First-principles data

formula & case & method & remark & result \\
\hline
a-In-Ga-O (cation ratio In:Ga = 2:1) & O atom (bonded to 3 In and 1 Ga; 2.77 Å from the defect) at interstitial H (charge -1; as H on metal; nearest metals In at 1.7 Å, In at 2.7 Å, In at 2.9 Å, In at 3.3 Å and In at 3.4 Å) & r2SCAN & such values missed their lab check; a learned potential made the glass; usually not the lowest form at this charge; includes a lasting rearrangement of the glass & ¹⁷O quadrupole coupling constant (C_Q) 2.45 MHz; asymmetry parameter of the nuclear quadrupole interaction 0.14 \\
a-Ga-Zn-O (cation ratio Ga:Zn = 2:1) & O atom (bonded to 2 Ga and 1 Zn; 2.91 Å from the defect) at interstitial H (charge +1; as a hydroxyl; nearest metals Ga at 2.2 Å, Ga at 2.4 Å, Ga at 2.6 Å, Ga at 3.1 Å and Zn at 3.3 Å) & r2SCAN & such values missed their lab check; a learned potential made the glass & ¹⁷O quadrupole coupling constant (C_Q) 5.81 MHz; asymmetry parameter of the nuclear quadrupole interaction 0.40 \\
a-Ga-Zn-O (cation ratio Ga:Zn = 1:5) & O atom (bonded to 1 Ga and 3 Zn; 3.69 Å from the defect) at interstitial H (charge -1; as a hydroxyl; nearest metals Ga at 2.2 Å, Ga at 2.5 Å, Zn at 2.6 Å, Zn at 2.6 Å and Zn at 2.9 Å) & HSE06 on r²SCAN geometries & such values missed their lab check; a learned potential made the glass; it may ionize in a larger cell; metals trap two of the electrons, and in HSE06 such forms are almost never as stable as charge +1 & ¹⁷O quadrupole coupling constant (C_Q) 3.62 MHz \\
a-In-Ga-O (cation ratio In:Ga = 1:5) & O atom (bonded to 3 Ga; 3.16 Å from the defect) (the higher in coupling of 2 such) at interstitial H (charge -1; as a hydroxyl; nearest metals Ga at 2.3 Å, Ga at 2.8 Å, Ga at 2.8 Å, Ga at 2.8 Å and Ga at 3.2 Å) & LAK on r²SCAN geometries & such values missed their lab check; a learned potential made the glass; the structure isn't a minimum in HSE06; metals trap two of the electrons, and in HSE06 such forms are almost never as stable as charge +1 & ¹⁷O quadrupole coupling constant (C_Q) 5.03 MHz \\